First-principles data

chromium(IV) fluoride (CrF$_{4}$) [P2$_{1}$/c]
functional: r2SCAN+rVV10
average nearest-neighbor distance at the 6-coordinate Cr site: 1.838 Å